Calculated properties

Within Boltzmann equation in PET-MAD, on a structure that the potential relaxed and DFT didn't, dipotassium monosulfide (Pnma, #62) (temperature: 300) is found to have an orientationally averaged κ$_{ph}$ at room temperature from the BTE with MLIP force constants of 0.91 W/(m·K), a lattice thermal conductivity (LTC) along the highest-LTC direction, MLFF-based BTE, 300 K of 0.97 W/(m·K), a lattice thermal conductivity along the least conductive direction at room temperature (BTE, machine-learned potential) of 0.86 W/(m·K), a ratio of maximum to minimum directional lattice thermal conductivity at room temperature from the Boltzmann transport equation with a machine learning interatomic potential of 1.13, an average isotopically pure lattice thermal conductivity at room temperature (BTE, machine-learning potential) of 0.91 W/(m·K) and a MLIP-predicted mean relative line width of the phonon modes at room temperature from the Peierls-Boltzmann equation of 7.3 %.